## orthorhombic CuLi2Sr [Cmcm, No. 63]
PET-OMat-S (machine-learned potential) results
formation enthalpy: -0.03 eV/atom

## tetragonal Al4Nb3 [I4/mmm, No. 139]
PBEsol+DMFT results
largest screened d-shell local moment in the paramagnetic phase: 0.221 μB
max. instantaneous d moment: 1.746 μB
quasiparticle mass enhancement: 1.106

## rhombohedral Be2Hg3S5 [R3m, No. 160]
r²SCAN results
theoretical direct band gap: 0.435 eV

## triclinic RbB3S5 [P1, No. 1]
rSCAN results
theoretical bandgap: 2.84 eV

## BaSrRhH5 [Imm2], +2.4% uniaxial strain along [100]
vdW-DF-cx results
mean atomic volume: 14.7 Å3/atom

## hexagonal Pd6MnTa [P-6m2, No. 187]
PET-OMat-S (machine-learned potential) results
remark: without LO-TO splitting
highest Γ-point phonon frequency: 225 1/cm

## monoclinic PbGe3SSe3 [Cm, No. 8]
HISS results
theoretical direct band gap: 1.111 eV

## cubic LaMg2Y [Fm-3m, No. 225]
PBEsol results
density of states N(E) averaged over approximately EF ± 0.2 eV: 1.066 states/eV per atom
average Fermi velocity: 2.973 10⁵ m/s

## hexagonal Zr5Sb4 [P6_3/mcm, No. 193], ε_biax = -1% in the (11-20) plane
rSCAN results
density of states N(E) averaged over approximately EF ± 0.4 eV: 0.562 states/eV per atom

## tetragonal Ru8Cr [I4/mmm, No. 139]
HSE03 results
mean atomic volume: 13.1 Å3/atom

## orthorhombic In6Rh4Ti3Sc3 [Amm2, No. 38]
MACE-MPA-0 (machine-learned potential) results
wavenumber of the lowest-lying optical phonon at the Brillouin zone centre (negative if imaginary): 63.26 1/cm

## tetragonal Ta5Zr2 [I4/mmm, No. 139], with the lattice vectors of Ti2Ta5
GAM results
density of states N(E) averaged over approximately EF ± 0.2 eV: 1.349 states/eV per atom